At the r²SCAN+rVV10 level, a surface Ti atom (bonded to 8 Si, and to Cl of the adsorbate; level with the adsorbate-free surface's top heavy atom; one of 3 alike) beside reacted WCl5 (split into Cl4W (on Si and Ti) and Cl (on Ti)) on bare C54-TiSi2(001) (coverage 0.64 per nm²) (remark: the thin slab distorts; the surface is metastable, as it has a lower form; other products may be lower) shows a smallest bonded Ti–Si distance of 2.60 Å, a Ti-Si bond length (max) of 2.86 Å and a surface–adsorbate Ti–Cl bond length of 2.87 Å.